Simulation summary

[PBEsol] Zn2MgO3 (P3m1, #156), neutral magnesium vacancy (V_{Mg}) (site 1 of 2), supercell size: 36 atoms, reference: pure elements: formation energy = 8.48 eV
[PBE] CsAgO (I4/mmm), neutral Cs-on-Ag antisite, 36-atom cell, from the pure elements: formation energy = -0.23 eV